DFT results

* rhombohedral MnV₃Ta₂ (R3̄m): DFT (r2SCAN) density of states within about 0.4 eV of the Fermi level 0.509 states/eV per atom